Simulation summary

Crystal	Symmetry	System	Functional	net magnetic moment μ [μB per atom]
monoclinic ordered MnSe0.5Te0.5	No. 10	uniaxially strained by -3% along [001]	PBEsol+U	0.00
orthorhombic Os5Mn2Si4	No. 55	-	PBE	0.00
hexagonal Mn6Nb7C8	No. 175	-	PBE	0.34
tetragonal CaFe2As2 (Ca122)	No. 139	constrained to the BaFe2As2 lattice	LDA	0.88